{"compound": "initially clean W(110) surface with F at a coverage of 1.2 × 10¹⁴ cm⁻²", "system": "recoil ejection of F from the surface, outward normal impulse on an outermost fluorine atom bound to the surface via 2 tungsten neighbors, recoil energy 5.294 eV, one trajectory in a 0.85 nm² simulation cell at 0 K", "method": "r²SCAN molecular dynamics", "remark": "the fragment may still share charge with the slab where its flight was stopped", "gain in potential energy (at 7.59 fs) [eV]": 0.99, "gain in potential energy (at 16.44 fs) [eV]": 2.38, "gain in potential energy (at 25.37 fs) [eV]": 3.27, "gain in potential energy (at 38.54 fs) [eV]": 3.96, "gain in potential energy (at 54.14 fs) [eV]": 4.19}
{"compound": "monoclinic HfO2(-111) after fluorination to a coverage of 18.3 F/nm²", "system": "one impact of a neutral 25 eV H atom, incident along the normal, aimed at a point 0.1 Å from the highest Hf atom, on a line that passes 0.54 Å from F 1.8 Å above the top and 0.10 Å from Hf at the top, slab at 0 K, depths below the host's highest atom, negative above it", "method": "r²SCAN molecular dynamics", "remark": "one trajectory, not a mean", "gain in potential energy (at 16.7 fs) [eV]": 0.57, "gain in potential energy (at 57.3 fs) [eV]": 1.06}
{"compound": "Cl/Si(100)-(2×1) (two Cl per dimer, one on each atom)", "system": "one impact of a neutral 35 eV Ar atom, incident along the normal, on a line that passes 1.91 Å from Si 1.2 Å below the top and 0.14 Å from Si 2.5 Å below the top, slab at 0 K, depths below the host's highest atom, negative above it", "method": "r²SCAN molecular dynamics", "remark": "one trajectory, not a mean", "gain in potential energy (at 548.7 fs) [eV]": 14.03}
{"compound": "rearranged form of amorphous SiO2 with F", "system": "one impact of a neutral 50 eV Ar atom, incident along the normal, aimed at a point 0.1 Å from the middle of the widest gap between the top atoms, on a line that passes 1.84 Å from F 0.5 Å below the top and 1.56 Å from O 1.2 Å below the top, slab at 0 K, depths below the host's highest atom, negative above it", "method": "r²SCAN molecular dynamics", "remark": "one trajectory, not a mean; a learned potential made the glass", "gain in potential energy (at 0.8 fs) [eV]": -0.02, "gain in potential energy (at 5 fs) [eV]": 0.08, "gain in potential energy (at 9.2 fs) [eV]": 0.83, "gain in potential energy (at 13.5 fs) [eV]": 3.53, "gain in potential energy (at 17.9 fs) [eV]": 6.84, "gain in potential energy (at 22.5 fs) [eV]": 5.49}
{"compound": "hydrogen-terminated Si0.5Ge0.5 (100)-(2×1) with singly capped dimer atoms, modified by adding 1.6 × 10¹⁴ cm⁻² of HCl", "system": "recoil ejection of Cl from the surface, PKA: outermost Cl with 1 Cl–Si bond to the surface, E_PKA = 4.934 eV, direction: outward normal, cell: 1.22 nm², temperature: 0 K, one trajectory", "method": "r²SCAN molecular dynamics", "gain in potential energy (at 10.24 fs) [eV]": 0.88, "gain in potential energy (at 22.65 fs) [eV]": 2.02, "gain in potential energy (at 38.05 fs) [eV]": 3.02, "gain in potential energy (at 55.65 fs) [eV]": 3.74, "gain in potential energy (at 77.65 fs) [eV]": 3.88}
{"compound": "initially bare Cu(111), after adding 9.1 Cl per nm²", "system": "one impact of a neutral 25 eV Ar atom, incident along the normal, on a line that passes 0.30 Å from Cu 0.5 Å below the top and 1.30 Å from Cu 2.5 Å below the top, slab at 0 K, depths below the host's highest atom, negative above it", "method": "r²SCAN molecular dynamics", "remark": "one trajectory, not a mean", "gain in potential energy (at 40.9 fs) [eV]": 6.48, "gain in potential energy (at 58.3 fs) [eV]": 7.81, "gain in potential energy (at 76 fs) [eV]": 10.38, "gain in potential energy (at 92.5 fs) [eV]": 11.34, "gain in potential energy (at 108.9 fs) [eV]": 12.45, "gain in potential energy (at 125.1 fs) [eV]": 12.47}
{"compound": "uncovered Pt(111) substrate", "system": "one impact of a neutral 6.8 eV Xe atom, 30° off normal, 0 K slab, initial line of flight 1.53 and 1.72 Å from two Pt atoms of the top layer, depth z positive into the slab from the outermost host atom", "method": "r²SCAN molecular dynamics", "remark": "one trajectory, not a mean", "gain in potential energy (at 380.6 fs) [eV]": 1.11}
{"compound": "rearranged form of amorphous Si3N4 with NH2 and NH", "system": "one impact of a neutral 50 eV Ar atom, incident along the normal, on a line that passes 1.12 Å from N 4.2 Å below the top and 0.41 Å from Si 5.2 Å below the top, slab at 0 K, depths below the host's highest atom, negative above it", "method": "r²SCAN molecular dynamics", "remark": "one trajectory, not a mean; a learned potential made the glass", "gain in potential energy (at 26.2 fs) [eV]": 7.32, "gain in potential energy (at 31 fs) [eV]": 13.92, "gain in potential energy (at 36.7 fs) [eV]": 20.15, "gain in potential energy (at 59.3 fs) [eV]": 28.00, "gain in potential energy (at 186.7 fs) [eV]": 20.83, "gain in potential energy (at 312.6 fs) [eV]": 11.75}
{"compound": "uncovered Au(111) substrate", "system": "recoil ejection of Au from the surface, outermost Au atom (9 Au–Au bonds to the surface) given a recoil energy of 4.587 eV along the outward normal, 0.87 nm² cell, 0 K, single trajectory", "method": "r²SCAN molecular dynamics", "gain in potential energy (at 252.41 fs) [eV]": 3.96, "gain in potential energy (at 330.41 fs) [eV]": 4.08}